Within PET-OMat-S (machine-learned potential), Co3Pd (space group P-3m1) (-3% uniaxial strain along [0001]) is found to have a ΔE vs. the undeformed cell of 9.021 meV/atom and an applied uniaxial stress (σ > 0 for tension) of -8.129 GPa.

Within PBE+U, Gd2RuSn2 (space group C2/m, No. 12) is found to have an a-axis lattice constant of 11.34 Å, a lattice parameter b of 4.575 Å, a c of 11.01 Å and a cell angle beta (conventional cell) of 118.3 degrees.

Within DFT-PBE, Hg2MoO4 (space group I4/mmm, No. 139) is found to have a crystal density of 8.717 g/cm3, a mean distance to the closest neighbouring atom of 2.141 Å, an a-axis lattice constant of 3.794 Å and a mean distance between the molybdenum site and the 4 closest atoms of 1.897 Å.

Within DFT-PBE, AlB2P2Sb (space group P3m1, No. 156) (at 10 gigapascals) is found to have an a-axis lattice constant of 3.510 Å, a c of 8.801 Å, a crystal density of 4.107 g/cm3, a mean distance to the closest neighbouring atom of 2.077 Å, a distance from phosphorus to the closest atom in its first coordination shell of 1.921 Å and a first-shell P bond distance (max.) of 2.320 Å.

Within DFT (LDA), Cu3TaSe2S2 (space group Cmm2) (+2% biaxial strain in the (001) plane) is found to have an atomic volume of 20.8 Å3/atom.

PbFe2SnO6 (space group Fm-3m, No. 225) was studied in DFT (LDA), where its magnetic moment per atom equals 0.60 μB per atom.

Within DFT-PBEsol, MgCoGeO4 (space group Imma, No. 74) ((010)-plane biaxial strain: +0.5%) is found to have a first-shell O bond distance (max.) of 2.090 Å and a strain along the (010) plane normal of -0.447 %.

Within DFT-r2SCAN, Cs5NaSe3 (space group P-62m, No. 189) is found to have an E_f of -1.16 eV/atom.

ZB InP was studied in DFT-HSE06, where its theoretical Eg^dir equals 1.033 eV. Measurements on it find a band gap of 1.34 eV (zinc blende, 300 K).

Within DFT-PBEsol, TaSi2C3 (space group P3m1, No. 156) (-2.4% biaxial strain parallel to (0001), zero out-of-plane strain) is found to have a density of states within about 0.4 eV of the Fermi energy of 0.221 states/eV per atom, a ΔE vs. the undeformed cell of 22.44 meV/atom and an average in-plane stress (tensile positive) of -13.55 GPa.

Within PBE0@PBE, Al3P2As (space group P3m1, No. 156) is found to have a theoretical energy band gap of 2.70 eV.

Within DFT-r2SCAN, K4HfCO6 (space group Imm2, No. 44) is found to have an E_f of -2.17 eV/atom.